Simulation summary

At the DFT-PBEsol level, CoAuIn₃ (space group No. 156) (at 3 GPa) shows a calculated bandgap of 0.00 eV.